DFT results

With LDA, we obtain for VPt2S6 [R-3] (no spin) (remark: doubtful: it includes the strain energy of another functional's geometry) an energy relative to the ferromagnetically initialized configuration of 148.5 meV per V atom. Calculations on WV2S2Se4 [P3m1] (spins alternating (11-20) planes) with r2SCAN+D3(BJ) (remark: doubtful: it includes the strain energy of another functional's geometry) yield an energy relative to the ferromagnetically initialized configuration of 108.0 meV per V atom.